K₃CaHP₂O₈ (C2/m, monoclinic) by HISS → calculated maximum gap around the Fermi energy 7.781 eV, calculated gap between the highest occupied and lowest unoccupied levels 7.781 eV
Ag₃Hg₂In₃Te₈ (P4̄, tetragonal) by r²SCAN+D4 → volume per atom 34.0 Å^3/atom
LaNiGe(112̄0) surface (P6₃/mmc, hexagonal), 6.2 Å film by HSE06 hybrid DFT → work function φ 3.43 eV
IrRhNi₂ (I4̄m2, tetragonal), Au incorporated on the Rh sublattice (Au_Rh), 1 in 9 by r2SCAN meta-GGA → electronic density of states near the Fermi level (within about 0.4 eV) 1.320 states/eV per atom
wurtzite MgSe (P63mc), C substituting for Se, 1 in 24 by N12-SX (remark: doubtful: differences from other cells or methods may come from unequal k-meshes, smearings or other settings) → largest local magnetic moment (spin contribution) 0.746 Bohr magnetons
VTc (Pm-3m), (110) surface, 10.6 Å film by r2SCAN meta-GGA → work function φ 4.68 eV
TlSe-type InGaSe2 (I4/mcm), (100) surface, 4.1 Å film by PET-MAD-S 1.6 (machine-learned potential) → specific surface energy 0.30 J m-2
La₉AlSn₂ (P4/mmm, tetragonal) by r2SCAN meta-GGA → electronic density of states near the Fermi level (within about 0.4 eV) 1.153 states/eV per atom
A15 Ti₃Ir (Pm3̄n, cubic), Re incorporated on the Ti sublattice (Re_Ti), 1 in 24 by DFT (PBEsol) → substitutional energy -0.41 eV
ScGeNbO₆ (P4₂nm, tetragonal), Zr incorporated on the Nb sublattice (Zr_Nb), 1 in 4 by r2SCAN meta-GGA → a 4.668 Å, c lattice constant 9.190 Å, average distance from the dopant site to its 6 nearest neighbors 2.087 Å, ΔV_atom/V_atom 1.227 %
Y₅Bi₄S (I4/m, tetragonal) by HSE06 hybrid DFT (remark: doubtful: it includes the strain energy of another functional's geometry) → ΔEf -1.31 eV/atom
Nb3In (Pm-3n), Hg substituting for In, 1 in 8 by r2SCAN meta-GGA → substitutional energy 0.55 eV
Ta2TiW3Mo10 (Pmmm) by HSE06 hybrid DFT (remark: doubtful: it includes the strain energy of another functional's geometry) → mixing enthalpy with respect to P42/mmc TaW₂Mo₅ and P42/mmc TaTi₂Mo₅ -33.51 meV atom⁻¹
HfSi₂O₆ (C2/c, monoclinic), neutral O vacancy (V_O) (site 1 of 3), 36-atom cell, from the pure elements by HSE06 hybrid DFT → ΔEf 6.45 eV
TiNi2Sn (Fm-3m), (110) surface, 6.4 Å film by HSE06 hybrid DFT → electronic density of states near the Fermi level (within about 0.2 eV) 0.549 states/eV per atom
AgCuTl2Cl6 (I4/mmm), Ga substituting for Tl, 1 in 8 by DFT (PBEsol) (remark: doubtful: the cell's symmetry or starting geometry may have kept it from a lower structure) → average distance from the dopant site to its 12 nearest neighbors 3.401 Å, ΔV_atom/V_atom -0.400 %